Simulation summary

Crystal & Theory & Adsorption energy of oxygen on increasing the coverage from 1/2 to 1 ML [eV] \\
\hline
oxygen on a monolayer of Mo on Rh on Os(0001) & RPA (GPAW) & -3.84 \\